La2Co2O5 in Ima2, no. 46 by HSE06 hybrid DFT -> net moment 0.00 μB per atom
K6MnS4 in P63mc, no. 186 by r2SCAN+rVV10 -> net moment 0.00 μB per atom
LaNi4Zn in Cmmm, no. 65 by r2SCAN meta-GGA -> net moment 0.00 μB per atom
Cs2KPdF6 in I4/mmm, no. 139 by r2SCAN meta-GGA -> net moment 0.00 μB per atom